H interstitial defect near the Si3N4–GaN(1-100) interface, 3.4 Å into the amorphous Si3N4 from interface 2, bonded to 1 N at charge +1, bonded to 1 Si at charge -1, Fermi level at the VBM of GaN, against H2 molecules; HISS (remark: one site in one model; the H stays a proton, with its electrons on the stack's own atoms; not checked against measurements); defect formation energy in charge state 0: 1.23 eV
clean Si(100) (p(2×2), buckled dimers), one impact of a neutral 50 eV Ar atom, along the normal, straight-in line passing 1.31 Å from Si (z = −0.7 Å) and 0.90 Å from Si (z = −1.4 Å), z from the top, slab at 0 K, depth convention positive below the host's highest atom; r2SCAN molecular dynamics (remark: one trajectory, not a mean); projectile dNN (t = 0.8 fs): 3.77 angstrom; projectile dNN (t = 5 fs): 3.17 angstrom; projectile dNN (t = 9.2 fs): 2.59 angstrom; projectile dNN (t = 13.5 fs): 2.07 angstrom; projectile dNN (t = 17.9 fs): 1.66 angstrom; projectile dNN (t = 23.2 fs): 1.49 angstrom
HZO (HfZrO4) in P-1, Be_{Zr} defect, chemically ordered alloy, elemental reservoirs (Δμi = 0 for all species); DFT-HSE06 (remark: a hybrid suits this metal reservoir poorly; not checked against measurements); formation energy with the Fermi level at midgap: 5.72 eV; favoured charge state with the Fermi energy at the middle of the band gap: -2 e; energy of formation for net charge -2 with the electron chemical potential at the VBM: 11.17 eV
elementary step N2H4* → NH2NH* + H* on Ir(211) precovered with 1.6 cyclopentadienyl groups per nm², in-plane cell area 1.82 nm²; rev-vdW-DF2; N-H bond length in the transition state (breaking bond): 1.49 angstrom; magnitude of the imaginary vibrational wavenumber at the saddle point, slab kept rigid: 1021 cm-1; total net Bader charge of the adsorbed species in the TS geometry: 0.02 e; change in forward activation energy on including zero-point energy: -0.22 eV
elementary step CH3CH2OH* → CH2CH2OH* + H* on Mo(110) precovered with 2.3 cyclopentadienyl groups per nm², in-plane cell area 1.75 nm²; rev-vdW-DF2 (remark: this method missed its lab check on clean surfaces' barriers; any barrier to entering the layer is left out); TS energy vs. gas-phase reactant: 0.04 eV
amorphous In-Ga-Zn oxide (In:Ga:Zn = 1:4:1), Zn atom (bonded to 4 O; 3.19 Å from the defect) at an O vacancy holding two H (charge +2; as one H on metal and a hydroxyl; the missing O was bonded to 1 In, 1 Ga and 1 Zn; nearest metals Ga at 2.1 Å, Zn at 2.2 Å, In at 2.7 Å, Ga at 2.8 Å and Zn at 3.1 Å); HSE06 on r2SCAN geometries (remark: such values missed their lab check; a learned potential made the glass); ⁶⁷Zn NMR quadrupolar coupling parameter C_Q: 9.1 MHz
single silver adatom on copper (110) subjected to 3% in-plane biaxial compression; transition-state theory on RPBE with r2SCAN+rVV10's prefactor (remark: not checked against measurements; the prefactor is assumed, and may be tenfold off); single-path rate of place exchange between adatom and surface atom at 25 °C: 1.9e+07 s⁻¹; single-path rate of place exchange between adatom and surface atom at 100 °C: 1.9e+08 s⁻¹; single-path rate of place exchange between adatom and surface atom at 250 °C: 2.6e+09 s⁻¹; single-path rate of place exchange between adatom and surface atom at 400 °C: 1.1e+10 s⁻¹
4H-silicon carbide, S_{C}-O_{i} associate, 4H polytype, charge +1, spin 1/2, on the quasi-cubic site of C, about C1 symmetry, nucleus: Si with 1 O at 1.78 Å and 4 C at 1.90 to 1.95 Å, 1.9 Å from the atom with the most spin; r2SCAN on HSE06 geometries (remark: this charge is never the stable one; the isotropic part lacks core polarization); isotropic HFCC of ²⁹Si: 17.0 MHz; ²⁹Si anisotropic HFCC A_aniso (A∥ = A_iso + 2A_aniso): -0.66 MHz
amorphous oxide of In and Ga in the atomic ratio 1:2, In atom (bonded to 4 O and 1 H; to 5 O without the defect; 1.95 Å from the defect) at an O vacancy holding one H (charge +1; as H on metal; the missing O was bonded to 1 In and 2 Ga; nearest metals Ga at 1.7 Å, In at 2.2 Å, Ga at 2.4 Å, In at 3.2 Å and Ga at 3.6 Å); LAK on r2SCAN geometries (remark: such values missed their lab check, which had only other elements; a learned potential made the glass); ¹¹⁵In C_Q: -93 MHz
cobalt (Co) in P63/mmc, freestanding 1.1-nm-thick (11-20)-oriented thin film, 9-atomic-layer-thick film; DFT-PBEsol (remark: a lower magnetic state may have been missed); maximum atomic magnetic moment: 1.86 μ_B; minimum local magnetic moment (negative if antiparallel to the largest): 1.55 μ_B; Σμ_i over all atoms in the 18-atom cell: 29.62 μ_B
rhodium silicide (RhSi) in Pnma, K in solid solution, chemical-potential range limited by precipitation of the pure elements or by vacancies forming spontaneously, without other compounds as competing phases; optB86b-vdW on r2SCAN geometries (remark: the same calculation in r2SCAN missed its lab check; this route is in doubt); activation energy for Si-vacancy-mediated diffusion at equilibrium under Rh-rich conditions, referenced to the most stable site: 2.17 eV; equilibrium activation energy for diffusion by the Si vacancy mechanism, relative to its most stable site (Si-rich limit): 4.92 eV
isolated Co atom adsorbed on the basal plane of single-layer 1T-PtS2; HSE06+D3(BJ)//r2SCAN+rVV10 (remark: the same calculation in r2SCAN+rVV10 missed its lab check on metal adatoms; the program warned about an electronic state; may depend on the cell and k-mesh); energy of adsorption from the free atom (negative for stable adsorption): -1.431 eV
dissociation of adsorbed RhH(PF3)4 into adsorbed Rh(PF3)4 and H on O-precovered Rh(111) (7.6 O atoms per nm²), in-plane cell area 1.57 nm²; optB88-vdW//rev-vdW-DF2 (remark: the same calculation in rev-vdW-DF2 missed its lab check on clean surfaces' barriers; an adsorbed state may be short-lived; it may split as it lands; the layer has a lower arrangement that the search missed; the search may have missed a lower arrangement of the layer); activation barrier relative to the adsorbed reactant: 0.90 eV
the reactant complex of the gas-phase abstraction Al(C2H5)3 + Br → Al(C2H4)(C2H5)2 + HBr, doublet; ωB97X-D3(BJ); scissile C–H bond distance: 1.10 angstrom; Mayer bond index of the C-H bond that the reaction cleaves: 0.96; separation of the bromine and hydrogen atoms between which the reaction forms a bond: 3.24 angstrom; Mayer bond order of the Br–H bond formed in the reaction: 0.00
the gas-phase ligand exchange Pt(CH3)F5 + Al(CH3)3 → Pt(CH3)2F4 + Al(CH3)2F; r2SCAN-D4//ωB97X-D3(BJ) (remark: not checked against measurements; a species has a lower, rearranged form; a lower saddle may exist; strong spin-orbit coupling is left out; a species is a high-lying triplet, not what would really form); enthalpic barrier at 298 K from infinitely separated reactants along the triplet reaction path: -276.9 kJ/mol
gold (111) surface, bare before adsorption, with 4.6 × 10¹⁴ F atoms/cm² adsorbed, surface area of 0.87 nm² per cell; r2SCAN+rVV10 (remark: from a provisional projection); mean F–Au pair ICOHP at the fcc adsorption site (added F coordinated by 3 Au): -0.78 eV; mean fluorine–gold bond order from ICOBI for added fluorine bound to 3 gold atoms in a face-centered cubic hollow site: 0.11
the reaction 5 Ti(CH3CH(CH3)O)4(g) + 3/2 Si3H8(g) → Ti5Si3(s) + 20 CH3C(CH3)O(g) + 13 H2(g) + 3/2 SiH4(g); ωB97M-V with measured sublimation enthalpies and rev-vdW-DF2's formation energy of the solid (remark: this method missed its lab check); enthalpy change of the reaction at 298 K: 22.89 eV
amorphous oxide of In and Zn in the atomic ratio 2:1, In atom (bonded to 5 O; 3.58 Å from the defect) at an O vacancy holding one H (charge +1; as H on metal; the missing O was bonded to 3 In; nearest metals In at 2.0 Å, In at 2.3 Å, In at 3.4 Å, In at 3.6 Å and In at 3.8 Å); HSE06 on r2SCAN geometries (remark: such values missed their lab check, which had only other elements; a learned potential made the glass); ¹¹⁵In C_Q: -172 MHz
reaction H2* → 2 H* on Si-terminated tetragonal WSi2(112) precovered with 8.0 Cl per nm², in-plane cell area 1.24 nm²; harmonic transition-state theory on RPBE//rev-vdW-DF2 (remark: the surface itself rearranges; the layer has a lower arrangement that the search missed; may include a further rebuilding of the surface; the saddle is mainly another motion than the bond's breaking; the reactant is unbound in this method, so this means little); log10 k_fwd (s⁻¹) at 200 °C: 1.0; log10 k_fwd (s⁻¹) at 300 °C: 2.6; log10 k_fwd (s⁻¹) at 400 °C: 3.7
a-InGaZnO (In:Ga:Zn = 1:2:1), O atom (bonded to 1 Ga and 3 Zn at 1.85 to 2.21 Å), pristine structure from quench run 8; LAK on r2SCAN geometries (remark: such values missed their lab check; a learned potential made the glass); ¹⁷O NMR quadrupolar coupling parameter C_Q: -2.76 MHz
hydroxylated α-Al2O3(0001) surface with 15.3 bridging OH groups per nm², O atom (in C4H10AlO4; bonded to O and C) of the adsorbed product of the step O-AlMe(OiPr)* + O3 → O-AlMe(OCMe2-OOOH)* (earlier: AlMe2(OiPr) monomer binds at O-H and loses Me as CH4), areal coverage of 0.73 per square nanometer; r2SCAN ΔSCF on r2SCAN+rVV10 geometries (remark: not checked against measurements; the product may have lower forms; less sure, as electrons probably drifted into a level that the hole pulls down); O 1s binding energy minus that of O bonded to O in gaseous O3: -4.28 eV; O 1s final-state shift with respect to O bound to O in gas-phase O3: -1.79 eV
OH* dissociation step to H* + O* on NiSi(111), Ni/Si termination, 13.0 O per nm² precoverage, in-plane cell area 1.16 nm²; rev-vdW-DF2 (remark: this method missed its lab check on clean surfaces' barriers; the surface itself rearranges; the layer rearranges into a lower form than its reference; an adsorbed state may be short-lived; the layer has a lower arrangement that the search missed; may include a further rebuilding of the surface); reverse activation energy relative to the separately adsorbed products: 1.07 eV
wurtzite AlN in P63mc, B on Al's site next to interstitial N, charge 0, spin 1/2, about Cs symmetry, nucleus: N with 1 N at 1.36 Å and 3 Al at 1.88 to 1.94 Å, 1.36 Å from the atom with the most spin; PBEsol on HSE06 geometries; ¹⁴N isotropic hyperfine coupling constant: 2.08 MHz; axial part b of the ¹⁴N hyperfine interaction (A∥ = a_iso + 2b): 12.9 MHz; quadrupolar coupling constant CQ for nitrogen-14: -3.40 MHz; Voronoi spin population of the atom: 0.242 electrons
one V atom on a free-standing pristine PtS2 monolayer with the octahedral 1T structure; RPBE on r2SCAN+rVV10 geometries (remark: the same calculation in r2SCAN+rVV10 missed its lab check; at its deepest site the atom has taken the place of one Pt, which it pushed off); Eb at the lowest-energy site, relative to the free atom (positive = bound): 4.44 eV
gaseous BiH, name: bismuth monohydride; G0W0@ωB97X-D3(BJ)//ωB97X-D3(BJ) (remark: not checked against measurements); EB of occupied level 1 (numbered from the HOMO, degenerate levels grouped): 8.5 eV; EB of occupied level 2 (numbered from the HOMO, degenerate levels grouped): 10.7 eV; EB of occupied level 3 (numbered from the HOMO, degenerate levels grouped): 11.2 eV; EB of occupied level 4 (numbered from the HOMO, degenerate levels grouped): 17.5 eV; EB of occupied level 5 (numbered from the HOMO, degenerate levels grouped): 19.4 eV
monolayer WSe2, etch step O3(g) → O (on 1 Se) + O2 (near the surface, with no covalent bond to it) (O3 breaking its O-O bond), 1.51 nm² cell; RPBE//r2SCAN+rVV10 (remark: not checked against measurements; a spin crossing wasn't calculated; its electronic state is in doubt); backward reaction barrier: 1.55 eV
antimonselite (antimony selenide), W_{i} defect, Δμi = 0 for all elements, relative to the elemental phases; rev-vdW-DF2 with HSE06 band edges (remark: a lower state may be missing; the guest may have taken a host atom's site; not checked against measurements); formation energy with the Fermi level at midgap: 1.96 eV; favoured charge state with the Fermi energy at the middle of the band gap: 2 e
aqueous cleavage of the Si-O bond of Si(C(CH3)3)(CH3)2-OSiH3 (a cluster model of a silylated oxide or low-k film) by HF2⁻, 3 extra explicit H2O, [etchant] = 1 M, direct route, no adduct; LC-ωPBE-D3(BJ)/SMD//B3LYP-D4 (remark: this method missed its lab check); activation free energy at 25 °C (largest rise from the reactants or any earlier minimum): 107.8 kJ/mol; log10 of the reaction rate per bond in 1/s from the Eyring equation at 25 °C with 1 M etchant: -6.1
crystalline InAs (F-43m) containing 6.25 Cl_As impurities per hundred As sites (1.1×10²¹ cm⁻³), periodic array of neutral dopants, at the undoped r2SCAN+rVV10 lattice, site symmetry mm2, no spin-orbit coupling; TASK on r2SCAN geometries (remark: not checked against measurements; the host is distorted throughout the cell); change in VBM energy due to doping, with the host atom cores as reference: -0.120 eV; spectral weight PKm(k) of the valence band edge state: 79 %; VBM weight on Cl: 1.1 %
α-cristobalite SiO2(101) with 4.9 single silanols per nm², band of the antisymmetric Hf-N stretch of N bonded to two C and Hf (mixed with the rock of CH3 bonded to N; symmetric N-C stretch of CH3 bonded to N; one mode per cell) at the reacting site after the step Ge-O-H* + Hf(NMe2)4 → Ge-O-Hf(NMe2)3* + HNMe2 (earlier: GeCl4 binds at O-H and loses Cl as HCl, then H2O replaces the grafted group's Cl with OH, releasing HCl (three times)), 1.6 nm² cell; DFT-PBEsol (remark: not checked against measurements; the product may have lower forms); infrared intensity I⊥ (per cell, field perpendicular to the surface plane): 0.8 km/mol
bare GaN(10-10) surface, surface Ga atom (bonded to 3 N, and to Cl of the adsorbate; 0.1 Å below the adsorbate-free surface's top heavy atom) beside intact adsorbed SiMe3Cl, areal coverage of 1.01 per square nanometer; PBEsol ΔSCF on r2SCAN+rVV10 geometries (remark: its lab check passed, but had no case like this; at best metastable, as a reacted form is lower); ΔBE(Ga 2p3/2) vs. the substrate peak: 0.52 eV
CO adsorbed on Al-terminated RuAl(100) precovered with 11.2 CO per nm², in-plane cell area 1.07 nm²; rev-vdW-DF2 (remark: this method missed its lab check on clean surfaces; it binds differently on the clean surface); ΔE_ads relative to the clean surface (positive = weaker adsorption): 0.79 eV